According to rigid-ion Morse (force field), ZrSi2O6 in C222 (-2% uniaxial strain along [010]) has an elastic strain energy of 1.239 meV/atom and an axial stress under uniaxial loading (tensile positive) of -1.070 GPa.